Pd2ScLa (space group P4/mmm, no. 123) was studied in DFT (PBEsol), where its near-Fermi-level density of states (DOS, window half-width ≈ 0.2 eV) equals 0.933 states/eV per atom, its average v_F equals 4.219 10⁵ m/s, its Voigt–Reuss–Hill shear modulus equals 23.97 GPa, its Young's modulus (Voigt–Reuss–Hill average) equals 66.33 GPa, its elastic modulus C11 equals 117.9 GPa and its elastic modulus C12 equals 77.46 GPa.
Within DFT (PBEsol), the Mo3ZrC2N2(010) surface (space group C2/m, no. 12) (d_slab = 7.4 Å) is found to have a near-Fermi-level density of states (DOS, window half-width ≈ 0.2 eV) of 0.525 states/eV per atom.
Within DFT (LDA), AgLa2Si (space group P21/m, no. 11) is found to have a near-Fermi-level density of states (DOS, window half-width ≈ 0.2 eV) of 1.074 states/eV per atom.
Within MS-B86bl, a (001) thin film of GaInCa3 (approximately 8 Å in thickness, {110}-oriented in the parent tetragonal frame, lithium in place of the outermost calcium) is found to have a near-Fermi-level density of states (DOS, window half-width ≈ 0.2 eV) of 0.485 states/eV per atom.
NiIrY2 (space group P21/m, no. 11) was studied in DFT (r2SCAN), where its near-Fermi-level density of states (DOS, window half-width ≈ 0.2 eV) equals 0.550 states/eV per atom.
the GaAgSc2(110) surface (space group P4/mmm, no. 123) (d_slab = 9.3 Å) was studied in SOGGA, where its near-Fermi-level density of states (DOS, window half-width ≈ 0.2 eV) equals 0.973 states/eV per atom.
The (11-20) surface of YPtP (space group P-6m2) (10.2 Å film) was studied in DFT (PBEsol), where its near-Fermi-level density of states (DOS, window half-width ≈ 0.2 eV) equals 0.354 states/eV per atom.
Within DFT (PBEsol), Cu2RhSc (space group I4/mmm, no. 139) is found to have a near-Fermi-level density of states (DOS, window half-width ≈ 0.2 eV) of 0.310 states/eV per atom, an average v_F of 4.635 10⁵ m/s, a Voigt–Reuss–Hill shear modulus of 65.50 GPa, a Young's modulus (Voigt–Reuss–Hill average) of 171.9 GPa, an elastic modulus C11 of 210.6 GPa and an elastic modulus C12 of 144.2 GPa.
Within DFT (PBEsol), the Al3Cu2Ag3(11-20) surface (space group P3m1, no. 156) (d_slab = 7.1 Å) is found to have a near-Fermi-level density of states (DOS, window half-width ≈ 0.2 eV) of 0.322 states/eV per atom.
Within DFT (PBEsol), the (10-10) surface of La3Pd6Zn2Al (space group P-3m1) (4.9 Å film) is found to have a near-Fermi-level density of states (DOS, window half-width ≈ 0.2 eV) of 0.486 states/eV per atom.
The (110) surface of ScPt2Zn (space group P4/mmm) (7.0 Å film) was studied in hybrid DFT (HSE06), where its near-Fermi-level density of states (DOS, window half-width ≈ 0.2 eV) equals 0.268 states/eV per atom.
Within hybrid DFT (HSE06), a (101) thin film of PtIr2Ti3 (~11 Å slab cut parallel to the {301} planes of the tetragonal parent structure) is found to have a near-Fermi-level density of states (DOS, window half-width ≈ 0.2 eV) of 0.502 states/eV per atom.
The (110) surface of PdCuZnAl (space group F-43m) (4.2 Å film) was studied in BEEF-vdW (remark: doubtful: the k-mesh, or the interpolation on it, may be too coarse), where its near-Fermi-level density of states (DOS, window half-width ≈ 0.2 eV) equals 0.550 states/eV per atom.
NbAlC2 (space group R-3m, no. 166) was studied in HISS, where its near-Fermi-level density of states (DOS, window half-width ≈ 0.2 eV) equals 0.104 states/eV per atom.
ZnAg2Sc (space group Cmcm, no. 63) was studied in mTASK, where its near-Fermi-level density of states (DOS, window half-width ≈ 0.2 eV) equals 0.481 states/eV per atom.
Within HSE12s, the (100) surface of Co2PtNi (space group I4/mmm) (3.6 Å film) (remark: doubtful: the cells may be in different spin or electronic states, so their differences needn't come from the stated change) is found to have a near-Fermi-level density of states (DOS, window half-width ≈ 0.2 eV) of 0.255 states/eV per atom, a degree of spin polarisation around E_F of -11.24 % and a largest atomic spin magnetic moment of 2.572 μ_B.
the Mo5NbTi(100) surface (space group Fmm2, no. 42) (d_slab = 7.9 Å) was studied in optPBE-vdW, where its near-Fermi-level density of states (DOS, window half-width ≈ 0.2 eV) equals 1.122 states/eV per atom.
A (11-20) film of ScMoC2 (about 8 Å thick (on the ordered crystal's own axes)) was studied in DFT (PBEsol), where its near-Fermi-level density of states (DOS, window half-width ≈ 0.2 eV) equals 0.583 states/eV per atom.
the Mn4V5Ti(101) surface (space group P4/mmm, no. 123) (d_slab = 11.2 Å) was studied in HSEsol, where its near-Fermi-level density of states (DOS, window half-width ≈ 0.2 eV) equals 0.476 states/eV per atom.
Within vdW-DF-cx, TaHfSi (space group I4/mmm, no. 139) is found to have a near-Fermi-level density of states (DOS, window half-width ≈ 0.2 eV) of 0.438 states/eV per atom.
the TaZr3N2(100) surface (space group Cmcm, no. 63) (d_slab = 11.4 Å) was studied in HISS, where its near-Fermi-level density of states (DOS, window half-width ≈ 0.2 eV) equals 0.451 states/eV per atom.
the In2Ir3V(101) surface (space group P4/mmm, no. 123) (d_slab = 5.6 Å) was studied in DFT (r2SCAN), where its near-Fermi-level density of states (DOS, window half-width ≈ 0.2 eV) equals 0.683 states/eV per atom.
The (101) surface of TaAs2 (space group I4/mmm) (9.5 Å film) was studied in hybrid DFT (HSE06) (remark: doubtful), where its near-Fermi-level density of states (DOS, window half-width ≈ 0.2 eV) equals 0.322 states/eV per atom.
Within DFT (r2SCAN), the Ga3CuEu(100) surface (space group I4mm, no. 107) (d_slab = 6.3 Å) (remark: not the ground state; doubtful) is found to have a near-Fermi-level density of states (DOS, window half-width ≈ 0.2 eV) of 0.704 states/eV per atom.